Calculated properties

DD-PBE0 on HSE06 geometries gives a complex of a Zr-for-Al substitution and a S-for-N substitution (Zr$_{\mathrm{Al}}$–S$_{\mathrm{N}}$) in w-AlN (charge 0, spin 1, about C3v symmetry, nucleus: Al with 4 N at 1.87 to 1.96 Å, 2.76 Å from the atom with the most spin, mean of 3 alike) an aluminum-27 nuclear quadrupole coupling eQV_zz/h of -4.07 MHz and an integrated spin magnetization in the atom's Voronoi volume of 0.049 electrons.